DFT results

Calculations on the Ru_Al substitutional defect at the (101) symmetric [010]-tilt grain boundary in θ-CuAl2 (most open Al substitutional site, solute coverage 1/0.92 nm⁻²) with DFT (r2SCAN) (remark: not checked against measurements; a lower structure of the clean boundary exists) yield an E_seg relative to a substitutional site in bulk CuAl2 (negative if bound) of 0.00 eV.